First-principles data

1. orthorhombic BaAg₄Ge₂ (Cmmm): DFT (r2SCAN) ρλ along the worst axis 18.0 ×10⁻¹⁶ Ω m²